With transition-state theory on HSE06-D3(BJ)//r²SCAN+rVV10, we obtain for bis(ethylcyclopentadienyl)ruthenium adsorbed on a full inhibitor layer of (diethylamino)trimethylsilane (bound by SiMe3(NEt2) + H* → SiC3H9* + C4H11N; 2.8 per nm²) on amorphous SiO₂ with 4.1 OH/nm² (surface cell area 1.45 nm², p = 10 Pa) (remark: not checked against measurements; one patch of a glass that a learned potential made; the slab has a lower form; with estimated vibrations) a common logarithm of the fraction of sites occupied by the intact molecule at equilibrium at 250 °C, disregarding reactions of -9.0.